DFT results

compound & system & theory & remark & ¹⁷O quadrupole coupling constant (C_Q) [MHz] \\
\hline
amorphous InGaZnO$_4$ (a-InGaZnO$_4$) & O atom (bonded to 3 In and 1 Ga; 2.67 Å from the defect) at an O vacancy (charge 0; the missing O was bonded to 3 In and 1 Ga; nearest metals In at 1.8 Å, In at 2.0 Å, In at 2.2 Å, Ga at 2.4 Å and Ga at 3.3 Å) & HSE06 on r²SCAN geometries & such values missed their lab check; a learned potential made the glass & -2.26 \\